DFT results

Task: estimate the a learned potential, at 300 K with vibrations, on a structure that the potential relaxed and DFT didn't result for filled skutterudite Ir4BaAs12.
Answer: volume at 300 K from a machine-learned potential including vibrational effects 18.71 Å³ per atom

Q: What does a learned potential, at 300 K with vibrations, on a structure that the potential relaxed and DFT didn't give for Ag4Pd4Y3Sb4 (space group P-43m)?
A: The volume at 300 K from a machine-learned potential including vibrational effects is 20.32 Å³ per atom.

Q: What does a learned potential, at 300 K with vibrations, on a structure that the potential relaxed and DFT didn't give for Bi12Ru4La (space group Im-3)?
A: The volume at 300 K from a machine-learned potential including vibrational effects is 26.63 Å³ per atom.

Q: What does a learned potential, at 300 K with vibrations, on a structure that the potential relaxed and DFT didn't give for Ta2IrAlO8 (space group Imm2)?
A: The volume at 300 K from a machine-learned potential including vibrational effects is 10.78 Å³ per atom.

Task: estimate the a learned potential, at 300 K with vibrations, on a structure that the potential relaxed and DFT didn't result for Mo3ZnMgN5 (space group P3m1).
Answer: volume at 300 K from a machine-learned potential including vibrational effects 9.80 Å³ per atom

Q: What does a learned potential, at 300 K with vibrations, on a structure that the potential relaxed and DFT didn't give for ZnCd6Tm2 (space group C2/m)?
A: The volume at 300 K from a machine-learned potential including vibrational effects is 21.64 Å³ per atom.

Task: estimate the a learned potential, at 300 K with vibrations, on a structure that the potential relaxed and DFT didn't result for MgRuB (space group Pnma).
Answer: volume at 300 K from a machine-learned potential including vibrational effects 12.10 Å³ per atom